Simulation summary

The (10-10) surface of YAl2N3 (space group P-3m1) (13.4 Å film) was studied in HSEsol, where its calculated smallest direct gap equals 1.145 eV. Within r2SCAN, the $\mathrm{Vac_{C}}^{0}$ defect in TaNbC (space group P3m1) (periodic cell with 27 atoms) is found to have a density of states within about 0.4 eV of the Fermi level of 0.426 states/eV per atom. Within PBEsol, CoPtSi$_2$ (space group Pmc2$_1$) is found to have a density of states within about 0.2 eV of the Fermi level of 0.231 states/eV per atom. zinc metasilicate (space group Ibam) was studied in HSE06, where its calculated widest gap near the Fermi level equals 5.358 eV and its calculated gap between filled and empty levels equals 5.358 eV.